Compound & Space group & System & Functional & Remark & Result & lab value \\
\hline
Sn$_{2}$Cu$_{3}$Co$_{3}$ & Pm & - & MACE-MPA-0 (machine-learned potential) & doubtful: it relaxed to a cell whose proportions differ from the given one's by over 8% & bulk modulus K 150 GPa & - \\
Ni3CuIn2 & P3m1 & - & HSE06 hybrid DFT & doubtful: it includes the strain energy of another functional's geometry & formation energy from the elements 0.28 eV atom⁻¹ & - \\
In$_{5}$P$_{3}$Sb$_{2}$ & Imm2 & +4.5% biaxial strain in the (001) plane & GAM & - & average volume per atom 32.1 Å³/atom & - \\
C$_{18}$H$_{4}$F$_{4}$N$_{4}$O$_{4}$ & P$\bar{1}$ & - & r²SCAN+D3(BJ) & doubtful & m$_{h}$* (harmonic average over directions) 5.619 mₑ & - \\
cubic K2SnBr6 & Fm-3m & - & r2SCAN meta-GGA & - & density 3.730 g/cm³; mean NN distance 2.871 Å; a 10.64 Å; average distance from the Br site to its first coordination shell 2.616 Å & a = 10.5 Å (J1_1 (K2PtCl6 type), diffraction); K2SnBr6 (phase not stated): density 3.783 g/cm³ \\
Mg2GeO4 & Fd-3m & at 5 GPa & WC & doubtful & m$_{h}$* (harmonic average over directions) 0.883 mₑ & - \\
W$_{4}$Se$_{5}$Te$_{3}$ & P3m1 & -1% biaxial strain in the (0001) plane & HSE06@PBE & - & calculated direct band gap 1.027 eV & - \\
BaLa2Co & R-3m & - & DFT (PBEsol) & - & frequency of the lowest Γ-point optical mode (negative values denote imaginary frequencies) 24.88 1/cm & - \\